Calculations on the reaction O-[C3H9Si]* + NiCp2 → O-Ni(C5H5)* + [C3H9Si]C5H5 (NiCp2 = bis(cyclopentadienyl)nickel) at a full inhibitor layer of (dimethylamino)trimethylsilane (bound by SiMe3(NMe2) + H* → SiC3H9* + C2H7N; 2.8 per nm²) on amorphous SiO2 with 4.1 OH per nm² (1.45 nm² cell, gas at 10 Pa) with transition-state theory on HSE06-D3(BJ)//r2SCAN+rVV10 (remark: not checked against measurements; its electronic state is in doubt; one patch of a glass that a learned potential made; the slab has a lower form; with estimated vibrations) yield a log10 of the site-normalized net reaction rate in s⁻¹ at 150 °C, with competing channels neglected of -33.9, a log10 of the site-normalized net reaction rate in s⁻¹ at 250 °C, with competing channels neglected of -27.4 and a log10 of the site-normalized net reaction rate in s⁻¹ at 350 °C, with competing channels neglected of -23.0.